Simulation summary

Ca2IrCu (space group #38), 193Ir Mössbauer spectrum; r2SCAN meta-GGA; quadrupole splitting (Ir) 1.66 mm/s; field gradient Vzz (Ir) 10.3 ×10²¹ V/m²; field gradient's asymmetry (Ir) 0.55
LiSr3IrO6 (space group #15), 193Ir Mössbauer spectrum; r2SCAN meta-GGA; quadrupole splitting (Ir) 3.66 mm/s; field gradient Vzz (Ir) 23.5 ×10²¹ V/m²; field gradient's asymmetry (Ir) 0.25
La4IrSn (space group #11), 193Ir Mössbauer spectrum; r2SCAN meta-GGA; quadrupole splitting (Ir) 3.35 mm/s; field gradient Vzz (Ir) 19.0 ×10²¹ V/m²; field gradient's asymmetry (Ir) 0.96
LaIrAl4Si2 (space group #123), 193Ir Mössbauer spectrum; r2SCAN meta-GGA; quadrupole splitting (Ir) 1.54 mm/s; field gradient Vzz (Ir) 9.96 ×10²¹ V/m²; field gradient's asymmetry (Ir) 0.00
RbSrIrCl6 (space group #149), 193Ir Mössbauer spectrum; r2SCAN+rVV10; quadrupole splitting (Ir) 0.01 mm/s; field gradient Vzz (Ir) 0.049 ×10²¹ V/m²; field gradient's asymmetry (Ir) 0.00
LaMgAuSi2 (space group #119), 197Au Mössbauer spectrum; r2SCAN meta-GGA; quadrupole splitting (Au) -0.34 mm/s; field gradient Vzz (Au) -3.17 ×10²¹ V/m²; field gradient's asymmetry (Au) 0.00
Ba2Pd6AuBi (space group R-3), 197Au Mössbauer spectrum; r2SCAN meta-GGA; quadrupole splitting (Au) 4.68 mm/s; field gradient Vzz (Au) 44.2 ×10²¹ V/m²; field gradient's asymmetry (Au) 0.00
KAg2IrF8 (space group #10), 193Ir Mössbauer spectrum; r2SCAN meta-GGA; quadrupole splitting (Ir) -4.95 mm/s; field gradient Vzz (Ir) -32.0 ×10²¹ V/m²; field gradient's asymmetry (Ir) 0.11
YIrPdSi2 (space group #119), 193Ir Mössbauer spectrum; r2SCAN meta-GGA; quadrupole splitting (Ir) -1.56 mm/s; field gradient Vzz (Ir) -10.1 ×10²¹ V/m²; field gradient's asymmetry (Ir) 0.00
Mo2Ni6Ir (space group #69), 193Ir Mössbauer spectrum; r2SCAN meta-GGA; quadrupole splitting (Ir) -0.27 mm/s; field gradient Vzz (Ir) -1.72 ×10²¹ V/m²; field gradient's asymmetry (Ir) 0.25
LaIrSe3 (space group #62), 193Ir Mössbauer spectrum; r2SCAN meta-GGA; quadrupole splitting (Ir) 1.47 mm/s; field gradient Vzz (Ir) 8.99 ×10²¹ V/m²; field gradient's asymmetry (Ir) 0.62
Ca6Au2N (space group #14), 197Au Mössbauer spectrum; r2SCAN meta-GGA; quadrupole splitting (Au) 1.42 mm/s; field gradient Vzz (Au) 13.2 ×10²¹ V/m²; field gradient's asymmetry (Au) 0.24
Ba6NiPd2Au (space group #146), 197Au Mössbauer spectrum; r2SCAN meta-GGA; quadrupole splitting (Au) -0.59 mm/s; field gradient Vzz (Au) -5.52 ×10²¹ V/m²; field gradient's asymmetry (Au) 0.00
Pt3AuBi8 (space group #148), 197Au Mössbauer spectrum; r2SCAN+rVV10; quadrupole splitting (Au) 0.08 mm/s; field gradient Vzz (Au) 0.79 ×10²¹ V/m²; field gradient's asymmetry (Au) 0.00
Y3Mg3AuZn2 (space group P-62m), 197Au Mössbauer spectrum; r2SCAN meta-GGA; quadrupole splitting (Au) 0.64 mm/s; field gradient Vzz (Au) 6.06 ×10²¹ V/m²; field gradient's asymmetry (Au) 0.00
Sc6IrZn3 (space group P21/m), 193Ir Mössbauer spectrum; r2SCAN meta-GGA; quadrupole splitting (Ir) -1.89 mm/s; field gradient Vzz (Ir) -12.0 ×10²¹ V/m²; field gradient's asymmetry (Ir) 0.38
PtAu2Ga6 (space group #71), 197Au Mössbauer spectrum; r2SCAN meta-GGA; quadrupole splitting (Au) -0.12 mm/s; field gradient Vzz (Au) -0.98 ×10²¹ V/m²; field gradient's asymmetry (Au) 0.87
Sc2IrAl (space group P4/mmm), 193Ir Mössbauer spectrum; r2SCAN meta-GGA; quadrupole splitting (Ir) -1.43 mm/s; field gradient Vzz (Ir) -9.30 ×10²¹ V/m²; field gradient's asymmetry (Ir) 0.00
Pt2IrTe6 (space group #162), 193Ir Mössbauer spectrum; r2SCAN+rVV10; quadrupole splitting (Ir) 1.49 mm/s; field gradient Vzz (Ir) 9.68 ×10²¹ V/m²; field gradient's asymmetry (Ir) 0.00
Ni7IrZn4 (space group P-1), 193Ir Mössbauer spectrum; r2SCAN meta-GGA; quadrupole splitting (Ir) 1.65 mm/s; field gradient Vzz (Ir) 10.6 ×10²¹ V/m²; field gradient's asymmetry (Ir) 0.30
Li2Tl2IrO6 (space group #12), 193Ir Mössbauer spectrum; r2SCAN meta-GGA; quadrupole splitting (Ir) 1.80 mm/s; field gradient Vzz (Ir) 11.2 ×10²¹ V/m²; field gradient's asymmetry (Ir) 0.50
Sc4RhAu2Zn (space group R-3m), 197Au Mössbauer spectrum; r2SCAN meta-GGA; quadrupole splitting (Au) 0.28 mm/s; field gradient Vzz (Au) 2.60 ×10²¹ V/m²; field gradient's asymmetry (Au) 0.00
IrGa2Al6 (space group #189), 193Ir Mössbauer spectrum; r2SCAN meta-GGA; quadrupole splitting (Ir) 3.73 mm/s; field gradient Vzz (Ir) 24.2 ×10²¹ V/m²; field gradient's asymmetry (Ir) 0.00
GdIrGe (space group #62), 193Ir Mössbauer spectrum; r2SCAN meta-GGA; quadrupole splitting (Ir) 2.27 mm/s; field gradient Vzz (Ir) 13.3 ×10²¹ V/m²; field gradient's asymmetry (Ir) 0.80
Ta2Nb3Au (space group #123), 197Au Mössbauer spectrum; r2SCAN meta-GGA; quadrupole splitting (Au) -1.45 mm/s; field gradient Vzz (Au) -13.6 ×10²¹ V/m²; field gradient's asymmetry (Au) 0.00
GdAuSn (space group #186), 197Au Mössbauer spectrum; r2SCAN meta-GGA; quadrupole splitting (Au) 0.47 mm/s; field gradient Vzz (Au) 4.43 ×10²¹ V/m²; field gradient's asymmetry (Au) 0.00
CeAu3Al7 (space group R-3c), 197Au Mössbauer spectrum; r2SCAN meta-GGA; quadrupole splitting (Au) -0.81 mm/s; field gradient Vzz (Au) -7.10 ×10²¹ V/m²
PtAu2Al6 (space group #71), 197Au Mössbauer spectrum; r2SCAN meta-GGA; quadrupole splitting (Au) 0.10 mm/s; field gradient Vzz (Au) 0.91 ×10²¹ V/m²; field gradient's asymmetry (Au) 0.37
IrGa3 (space group #44), 193Ir Mössbauer spectrum; r2SCAN meta-GGA; quadrupole splitting (Ir) 2.81 mm/s; field gradient Vzz (Ir) 17.5 ×10²¹ V/m²; field gradient's asymmetry (Ir) 0.51
Ag5AuZn6 (space group #71), 197Au Mössbauer spectrum; r2SCAN meta-GGA; quadrupole splitting (Au) 0.23 mm/s
La5AuSn2 (space group Pbam), 197Au Mössbauer spectrum; r2SCAN meta-GGA; quadrupole splitting (Au) -1.56 mm/s; field gradient Vzz (Au) -14.6 ×10²¹ V/m²; field gradient's asymmetry (Au) 0.22
Li3AuI4 (space group Pmn21), 197Au Mössbauer spectrum; r2SCAN+rVV10; quadrupole splitting (Au) -0.51 mm/s; field gradient Vzz (Au) -4.76 ×10²¹ V/m²; field gradient's asymmetry (Au) 0.20